DFT results

Task: estimate the LDA result for the strontium titanium oxide SrTi3O6 (P4/mmm).
Answer: magnetic moment per atom 0.17 Bohr magnetons per atom